Calculated properties

| Crystal | Case | Theory | Remark | Initial-state Ga 1s core-level binding energy shift relative to the Ga average in the defect-free film [eV] | Initial-state Ga 1s core-level shift (CLS) from the same atom's binding energy in the pristine structure [eV] |
|---|---|---|---|---|---|
| amorphous InGaZnO4 (cooled at 3 K/ps) | Ga atom (bonded to 4 O and 1 H; to 4 O without the defect; 1.78 Å from the defect) at interstitial H (charge -1; as H on metal; nearest metals Zn at 1.7 Å, Ga at 1.8 Å, Ga at 3.0 Å, Zn at 3.3 Å and Ga at 3.3 Å) | DFT-r2SCAN | not checked against measurements; a learned potential made the glass; usually not the lowest form at this charge; includes a lasting rearrangement of the glass; without the cell's charged background, about 0.2 eV higher per unit of positive charge; with the core hole its sign may differ | -0.28 | -0.25 |